Computed values

[DFT-PBEsol] cobalt disilicide (CoSi2) (Fm-3m, No. 225), oxygen atoms inserted at random interstitial positions, 2.9 defects per 100 lattice sites: root-mean-square displacement of the atoms from their lattice sites = 0.10 Å, largest principal strain against the perfect crystal at equal volume (in any cell, uncertain by up to 2 points) = 0.7 %, mean number of Si neighbors of an interstitial = 2, mean number of Co neighbors of an interstitial = 2
[DD-PBE0 on HSE06 geometries] IGZO (InGaZnO4) (P2/m, No. 10), Mg_Zn–F_i center, Ga and Zn ordered in rows, charge 0, spin 1/2, about C1 symmetry, nucleus: F with 1 Ga at 1.85 Å and 1 Mg at 1.88 Å, part of the defect, 2.26 Å from the atom with the most spin (remark: a lower, rearranged state exists): isotropic ¹⁹F hyperfine coupling a = 66.7 MHz, axial ¹⁹F hyperfine coupling b (A∥ = a + 2b) = 66.0 MHz, net spin on the atom (in its Voronoi cell) = 0.030 electrons
[harmonic transition-state theory on optB88-vdW//rev-vdW-DF2] the reaction SiH3F* → SiH2F* + H* on Ru/Si-terminated CsCl-type RuSi(110) (remark: the same calculation in rev-vdW-DF2 missed its lab check on barriers; it probably has a faster way to split): log10 of the forward rate constant in s⁻¹ (200 °C) = 10.0, log10 of the forward rate constant in s⁻¹ (300 °C) = 10.6, log10 of the forward rate constant in s⁻¹ (400 °C) = 11.1, log10 of the backward rate constant in s⁻¹ (300 °C, per site at unit coverages) = 10.1, log10 of the reaction probability per collision from the gas (300 °C) = 0.0
[HSE06 on r²SCAN+rVV10 geometries] free-standing (210) slab of antipolar orthorhombic (Pbca) ZrO2 with 3 cation layers, clean slab, indexed to a 10.1 × 5.3 × 5.1 Å bulk cell (remark: not checked against measurements; it may have no barrier to the lower form; only metastable; the k-mesh can miss a band edge): electron affinity (from the bulk band edge, face with the higher vacuum level) = 1.48 eV, electron affinity (from the bulk band edge, face with the lower vacuum level) = 1.22 eV
[ωB97X-D3(BJ)] transition state of the gas-phase silylation Ti(N(CH3)2)2Cl2 + SiH4 → Ti(N(CH3)2)(SiH3)Cl2 + HN(CH3)2, via the spin-singlet route: H-N distance (forming bond) = 1.37 Å, H-N Mayer bond order (forming bond) = 0.31
[HSE06 on r²SCAN+rVV10 geometries] P21/c ZrO2 with 6.25% of the cations replaced by Gd, charge-balanced by O vacancies at 1.56% site concentration, 0% biaxial strain relative to the polar phase's (001) plane, lowest-energy orientation for this phase, one Zr30Gd2O63 SQS cell (remark: not checked against measurements; 4f levels left out): highest filled level relative to the polar Pca21 film's (aligned at the anions) = -0.09 eV, lowest empty level relative to the polar Pca21 film's (aligned at the anions) = 0.11 eV
[rev-vdW-DF2] RuH2(PF3)4 adsorbed on Ru(0001) with a precoverage of 5.7 CO nm⁻², simulation cell of 1.59 nm² in the surface plane (remark: it may split as it lands): net Bader charge on the adsorbate = -0.54 e, work function change on adsorption = -0.25 eV, highest harmonic wavenumber of the adsorbate = 1320 cm-1
[B3LYP-D4/C-PCM] oxidation of the Si–H bond in the silicon cluster model Si(SiH3)(OH)2–H by aqueous H2O2, extra explicit H2O: 3, etchant: 1 mol/L, reaction type: multistep oxidation (remark: this method missed its lab check): Gibbs energy rise at 25 °C (between the two points that set ωB97M-V's barrier) = 102.5 kJ/mol